Ta$_{3}$Be$_{2}$ (P4/mbm)
functional: r2SCAN meta-GGA
G: 115 GPa
Poisson's ratio ν: 0.25
volumetric mass density: 13.2 g/cm3
hydrostatic bulk modulus: 195 GPa
universal anisotropy index (5G_V/G$_{R}$ + K$_{V}$/K$_{R}$ − 6): 0.32
B/G ratio: 1.70
lab value: density = 13.27 g/cm³ (X-ray density)

Sc$_{2}$NiIr (Fm$\bar{3}$m)
functional: r2SCAN meta-GGA
G: 53.2 GPa
elastic modulus: 142 GPa
Poisson's ratio ν: 0.34
volumetric mass density: 8.75 g/cm3
hydrostatic bulk modulus: 147 GPa
universal anisotropy index (5G_V/G$_{R}$ + K$_{V}$/K$_{R}$ − 6): 0.45

Y$_{2}$ScMg$_{8}$ (C2/m)
functional: r2SCAN meta-GGA
G: 20.3 GPa
elastic modulus: 52.6 GPa
Poisson's ratio ν: 0.29
volumetric mass density: 2.57 g/cm3
hydrostatic bulk modulus: 42.3 GPa
universal anisotropy index (5G_V/G$_{R}$ + K$_{V}$/K$_{R}$ − 6): 8.4

Ni$_{2}$Pt$_{3}$Cu (P4/mmm)
functional: r2SCAN meta-GGA
G: 89.1 GPa
elastic modulus: 236 GPa
Poisson's ratio ν: 0.32
volumetric mass density: 16 g/cm3
hydrostatic bulk modulus: 224 GPa
universal anisotropy index (5G_V/G$_{R}$ + K$_{V}$/K$_{R}$ − 6): 0.63

Fe$_{2}$RhIr$_{6}$ (P$\bar{1}$)
functional: r2SCAN meta-GGA
G: 150 GPa
elastic modulus: 386 GPa
Poisson's ratio ν: 0.29
volumetric mass density: 18.4 g/cm3
hydrostatic bulk modulus: 302 GPa
universal anisotropy index (5G_V/G$_{R}$ + K$_{V}$/K$_{R}$ − 6): 0.08

Pd$_{2}$Cu$_{3}$Zn$_{3}$ (Pmmm)
functional: r2SCAN meta-GGA
G: 51.7 GPa
elastic modulus: 139 GPa
Poisson's ratio ν: 0.35
volumetric mass density: 9.56 g/cm3
hydrostatic bulk modulus: 153 GPa
universal anisotropy index (5G_V/G$_{R}$ + K$_{V}$/K$_{R}$ − 6): 1.3

CaRh$_{3}$ZnSi (P$\bar{6}$m2)
functional: r2SCAN meta-GGA
G: 52.7 GPa
elastic modulus: 141 GPa
Poisson's ratio ν: 0.34
volumetric mass density: 7.40 g/cm3
hydrostatic bulk modulus: 140 GPa
universal anisotropy index (5G_V/G$_{R}$ + K$_{V}$/K$_{R}$ − 6): 0.53

MnCoAl$_{12}$ (Amm2)
functional: r2SCAN meta-GGA
G: 63.5 GPa
elastic modulus: 159 GPa
Poisson's ratio ν: 0.25
volumetric mass density: 3.50 g/cm3
hydrostatic bulk modulus: 107 GPa
universal anisotropy index (5G_V/G$_{R}$ + K$_{V}$/K$_{R}$ − 6): 0.44